With r2SCAN meta-GGA, we obtain for VNi6Be in P4/mmm an energy of formation of -0.21 eV per atom.
Calculations on CaAg₂Ge₂ in I4/mmm with r2SCAN meta-GGA yield an energy of formation of -0.32 eV per atom.
With r2SCAN meta-GGA, we obtain for FrLiS in P2₁3 an energy of formation of -1.29 eV per atom.
Calculations on Li3Ti4C in R-3m with DFT (PBEsol) yield an energy of formation of -0.14 eV per atom.
Calculations on Ti₂RhIrSn₂ in P2₁/m (non-spin-polarized) with r²SCAN+rVV10 yield an energy of formation of -0.53 eV per atom.
Calculations on PdBrCl in P-1 with optB86b-vdW yield an energy of formation of -0.43 eV per atom.
Calculations on VBO₄ in R-3 with r2SCAN meta-GGA yield an energy of formation of -2.47 eV per atom.
Calculations on Ti₅MoCu₂ in I4/mmm with DFT (PBE) yield an energy of formation of -0.07 eV per atom.